Task: estimate the HSE result for Ga on As's site near the interface of pseudomorphic Al0.25Ga0.75As on GaAs(001) (Al0.25Ga0.75As side of interface 1, d = 4.9 Å, NN = 1 Al + 3 Ga) (remark: one site in one model; this method missed its lab check).
Answer: effective correlation energy U (charge 0) 0.38 eV and effective correlation energy U (charge -1) 0.37 eV

Task: estimate the harmonic transition-state theory on r2SCAN+rVV10//rev-vdW-DF2 result for the dissociation of adsorbed CHNH into adsorbed HCN and H on Mo(111) (remark: the same calculation in rev-vdW-DF2 missed its lab check on barriers).
Answer: log10 of the forward rate constant in s⁻¹ (200 °C) 5.2, log10 of the forward rate constant in s⁻¹ (300 °C) 6.5, log10 of the forward rate constant in s⁻¹ (400 °C) 7.5 and log10 of the backward rate constant in s⁻¹ (300 °C, per site at unit coverages) -1.6

Q: What does PBE0-D3(BJ)//ωB97X-D3(BJ) give for the reactant complex for the gas-phase reaction of Si(OCH3)3(CH2CH2CH3) with Si(OH)(NH2)3 to give Si(NH2)3(OSi(OCH3)2(CH2CH2CH3)) and CH3OH (singlet; second reactant: a molecular model of a silanol on nitride; surface modeled: silicon nitride) (remark: not checked against measurements)?
A: The enthalpy at 298 K relative to the separated reactants is -35.9 kJ/mol.

Task: estimate the HSE06+rVV10 on r2SCAN+rVV10 geometries result for one Na atom on free-standing pristine monolayer h-BN, at 4% biaxial tension (adatom binding site, substrate supercell of 72 atoms).
Answer: highest filled level relative to the vacuum (on the atom's side) -3.19 eV and lowest empty level relative to the vacuum (on the atom's side) -1.85 eV

Q: What does GGA-PBEsol give for Ca5Cu2Cd (space group I4/mcm) (at the r2SCAN equilibrium geometry)?
A: The product ρλ of resistivity and mean free path (constant mean free path, along a) is 19.8 ×10⁻¹⁶ Ω m², the product ρλ of resistivity and mean free path (constant mean free path, along c) is 28.2 ×10⁻¹⁶ Ω m² and the product ρλ of resistivity and mean free path (constant mean free path, from the conductivity's mean over directions) is 22.0 ×10⁻¹⁶ Ω m².

Task: estimate the r2SCAN+rVV10//rev-vdW-DF2 result for SiCl4 adspecies on the Si termination of NiSi2(111) (remark: the same calculation in rev-vdW-DF2 missed its lab check on binding energies).
Answer: harmonic free energy of adsorption at 10 Pa (200 °C) 0.75 eV, harmonic free energy of adsorption at 10 Pa (300 °C) 0.98 eV and harmonic free energy of adsorption at 10 Pa (400 °C) 1.21 eV

Q: What does r²SCAN give for off-center S on the Co site in CoSi (space group P213)?
A: The relaxation volume (216-site supercell) is 9.7 Å³, the distance from the defect atom to the nearest Co atom is 2.15 Å, the displacement of the S defect atom from the center of its site is 0.69 Å and the Bader charge of the S defect atom is -1.31 e.

Q: What does r²SCAN give for Sn-substituted InGaZnO4 (R3m, 11.1% of the Ga sublattice, 1.4×10²¹ cm⁻³) (crystalline, Ga and Zn in distinct layers, ordered neutral dopants, lattice constants fixed at pristine r2SCAN values, SOC neglected) (remark: not checked against measurements)?
A: The Fermi level above the conduction band edge (undoped host with as many electrons in jellium) is 1.344 eV.

Task: estimate the harmonic transition-state theory on r2SCAN+rVV10//rev-vdW-DF2 result for the reaction CH3CH2OH* → CH3CH2O* + H* on Ru(0001) precovered with 1.9 (EtCp) per nm² (1.59 nm² cell) (remark: the same calculation in rev-vdW-DF2 missed its lab check on clean surfaces' barriers).
Answer: log10 of the forward rate constant in s⁻¹ (200 °C) 7.8, log10 of the forward rate constant in s⁻¹ (300 °C) 8.8, log10 of the forward rate constant in s⁻¹ (400 °C) 9.4 and log10 of the backward rate constant in s⁻¹ (300 °C, per site at unit coverages) 1.0

Task: estimate the CCSD(T)//PBE0-D3(BJ) result for the gas-phase reaction HfH4 + HF → HfH3F + H2.
Answer: reaction enthalpy at 298 K -253.3 kJ/mol

Q: What does r²SCAN give for a trilayer of hcp Ru(0001), an N-terminated B1 TiN(111) film 15 atomic planes thick, and hcp Ru(0001), listed bottom to top (lowest layer named first, shared in-plane supercell holding 9:7:9 surface cells, peak strain 1.6%, angle between close-packed rows across the lower interface 19°, across the upper 19°) (remark: an idealized interface)?
A: The interlayer spacing (between the TiN and the upper Ru) is 1.77 Å, the shortest N-Ru distance (between the TiN and the upper Ru) is 2.00 Å and the shortest Ti-Ru distance (between the TiN and the upper Ru) is 2.83 Å.

Q: What does rev-vdW-DF2 give for WO2I2(ads) on Si-terminated WSi2(112), tetragonal phase (remark: the surface itself rearranges; some starts fell apart, so it may be short-lived)?
A: The shortest bond from adsorbate W to surface Si is 2.55 Å, the shortest bond from adsorbate W to surface W is 2.82 Å, the shortest bond from adsorbate I to surface Si is 2.85 Å, the shortest bond from adsorbate O to surface Si is 1.66 Å, the longest W-I bond length within the adsorbate is 2.95 Å and the longest W-O bond length within the adsorbate is 1.99 Å.

Q: What does r2SCAN+rVV10 give for the reaction O-H* + SiMe3(NEt2) → O-SiMe3* + HNEt2 (SiMe3(NEt2) = (diethylamino)trimethylsilane) on amorphous Al2O3 with 7.2×10¹⁴ OH/cm² (lateral cell area: 1.11 nm²) (remark: this method missed its lab check on barriers; one patch of a glass that a learned potential made; the slab has a lower form)?
A: The activation barrier (from the adsorbed state) is 0.88 eV and the transition-state energy (relative to the separated reactants) is -0.22 eV.

Task: estimate the r²SCAN result for Al substituting for Ni at the coincidence interface of NiAl(110) with Si-terminated 3C-SiC(111) (substituting for Ni 0.9 Å from the interface plane, one antisite atom per 1.16 nm², matched at 10:14 surface cells, rotated by 10.9°, SiC strained by 1.4% and -0.6%) (remark: not checked against measurements; an idealized interface, with no sites tried inside the SiC).
Answer: segregation energy from a substitutional site in bulk NiAl (negative if bound) -0.66 eV

Task: estimate the HSE result for the Au interstitial (Au_i) in β-Si3N4 (total magnetization (μB): 0 for q = +1, 1 for q = 0) (remark: such values missed their lab check).
Answer: emission width at 0 K (electron capture at charge +1) 0.64 eV and emission width at 0 K (hole capture at charge 0) 0.59 eV

Task: estimate the r2SCAN+rVV10 result for a free-standing (011) film of 8 cation layers cut from polar orthorhombic (Pca21) ZrO2 (polar axis c, with 1 × (O²⁻ added on the positive face and O²⁻ taken off on the negative face) per 38 Å² cell) (remark: not checked against measurements).
Answer: energy of the crystal that it was cut from relative to the bulk monoclinic (P21/c) phase 34.8 meV per cation

Q: What does r2SCAN+rVV10 give for N-doped monoclinic ZrO2 (P21/c) with N on 3.12% of anion sites and charge-compensating vacancies on 1.56% of O sites (relaxed lattice, Zr32O61N2 simulation cell)?
A: The mean Born effective charge of Zr is 5.27 e, the mean Born effective charge of N is -3.22 e and the mean Born effective charge of O is -2.66 e.

Q: What does r2SCAN on r2SCAN+rVV10 geometries give for one Kr atom in phosphosilicate glass (P/Si molar ratio 0.125, simulated as Si32P4O74) (at the bottleneck of one simulation cell, within a ring of 7 Si, 2 P and 9 O, centered 1.93 Å from the nearest atom of the unperturbed glass, shortest contact Kr···O 2.66 Å) (remark: not checked against measurements; the glass is a bond-switching model)?
A: The barrier to permeation (highest point of the easiest path through the glass, relative to the free gas) is 2.20 eV and the barrier to diffusion (highest point of the easiest path through the glass, relative to the lowest site) is 2.19 eV.

Task: estimate the r2SCAN with semicore states result for an O atom (bonded to 4 In at 2.11 to 2.45 Å) in amorphous In-Ga oxide (In:Ga = 3:1) (defect-free, quenched sample 2) (remark: such values missed their lab check; a learned potential made the glass).
Answer: quadrupole coupling C_Q of ¹⁷O 2.53 MHz

Q: What does ωB97M-V//ωB97X-D3(BJ) give for the reactant complex of the gas-phase abstraction Ru(cymene)(tmm) + OH → Ru(cyclo[C(CH(CH2)(CH3))CHCHC(CH3)CHCH])(tmm) + H2O (doublet; cymene: p-cymene, tmm: trimethylenemethane) (remark: not checked against measurements)?
A: The enthalpy at 298 K relative to the separated reactants is -126.0 kJ/mol.

Q: What does LAK give for HfRe2 (space group P63/mmc) (at the r2SCAN equilibrium geometry)?
A: The mean Fermi velocity is 4.73 ×10⁵ m/s.

Task: estimate the r²SCAN result for the 12 O atoms (those within 4 Å of the defect) at an O vacancy (charge 0; the missing O was bonded to 2 In, 1 Ga and 1 Zn; nearest metals Ga at 1.5 Å, Zn at 1.8 Å, In at 2.0 Å, In at 2.5 Å and Zn at 3.3 Å) in InGaZnO4 quenched into the amorphous state at 3 K ps⁻¹ (remark: not checked against measurements; a learned potential made the glass).
Answer: mean initial-state O 1s binding-energy shift (relative to the same atoms without the defect) -0.02 eV

Task: estimate the rev-vdW-DF2//r2SCAN+rVV10 result for the reaction H(g) → H(surface) on Si(111), with one H on each top Si atom, after adsorbing 5.2 H per nm² (1.15 nm² cell) (remark: r2SCAN+rVV10 missed its lab check on metals; a rebuilt layer, which a real surface needn't reach).
Answer: mean reaction energy (from zero up to this coverage) -2.32 eV

Task: estimate the ωB97X-D3(BJ) result for the silyl-transfer reaction RhCl(CO)2 + Si2Cl6 → Rh(SiCl3)(CO)2 + SiCl4 in the gas phase.
Answer: Rh-Si distance (new bond in the first product) 2.24 Å, Rh-Si Mayer bond order (new bond in the first product) 0.88, Hirshfeld charge on the Rh in the first product 0.06 e, Si-Cl distance (new bond in the second product) 2.02 Å, Si-Cl Mayer bond order (new bond in the second product) 1.25 and Hirshfeld charge on the Si in the second product 0.34 e

Task: estimate the r2SCAN+rVV10 result for a ferroelectric o-phase (Pca21) HfO2 (001) layer between two grounded Au (111) contacts (8 cation planes thick, fcc Au strained to fit the film, abrupt single-domain model, polarization counted from cubic fluorite, planes counted from the interface that the polarization points away from) (remark: not checked against measurements; an electrode reconstructed).
Answer: density of states at the Fermi level in cation plane 7 0.0031 per eV per cation and density of states at the Fermi level in cation plane 8 0.057 per eV per cation

Task: estimate the r²SCAN result for the B vacancy (V_B) in cubic BAs (space group F-43m) (total magnetization (μB): 2 for q = -1, 1 for q = -2) (remark: the spin is unsure).
Answer: mass-weighted displacement ΔQ between the charge states (-1/-2) 1.31 amu^½ Å and largest displacement of an atom between the charge states (-1/-2) 0.06 Å

Q: What does LDA give for MoTe2 (H phase, 3 layers, stacking: AbA CaC AbA) (bottom-up stacking notation, uppercase anions) (remark: not checked against measurements)?
A: The valence band maximum relative to the vacuum above is -5.060 eV and the conduction band minimum relative to the vacuum above is -4.198 eV.

Task: estimate the r2SCAN-D4//ωB97X-D3(BJ) result for the gas-phase dissociative ionization e⁻ + Al(C5Me5)Me2 → AlMe2⁺ + C5Me5 + 2 e⁻ (remark: not checked against measurements).
Answer: thermochemical threshold energy at 0 K 9.28 eV

Q: What does r²SCAN give for S-for-Ni substitution at the Σ7 (321)[-111] STGB of CsCl-type NiAl (one segregated atom for every 0.92 nm² of boundary) (remark: not checked against measurements)?
A: The segregation energy from a substitutional site in bulk NiAl (negative if bound) (most stable site) is -1.66 eV.

Task: estimate the HSE06 on r2SCAN geometries result for an O atom (bonded to 2 In and 1 Ga at 1.80 to 2.15 Å) (the lower in coupling of 2 such) in amorphous In-Ga-Zn oxide (In:Ga:Zn = 2:1:1) (defect-free, quenched sample 3) (remark: such values missed their lab check; a learned potential made the glass).
Answer: quadrupole coupling C_Q of ¹⁷O 5.56 MHz

Task: estimate the r2SCAN+rVV10//rev-vdW-DF2 result for the reaction Mo(NH3)Cl* → Mo(NH2)Cl* + H* on Mo/N-terminated β-Mo2N(001) (remark: the same calculation in rev-vdW-DF2 missed its lab check).
Answer: activation barrier from the adsorbed reactant 0.80 eV

Task: estimate the scalar-relativistic r2SCAN result for the Ge + Pd system (two neutral atoms in free space) (sign convention: + for a positive Pd end, state: lowest found).
Answer: dipole moment (0.7 Å apart) -2.43 D, dipole moment (0.8 Å apart) -2.23 D, dipole moment (0.9 Å apart) -1.67 D, dipole moment (1 Å apart) -0.17 D, dipole moment (1.1 Å apart) -1.65 D and dipole moment (1.2 Å apart) -1.23 D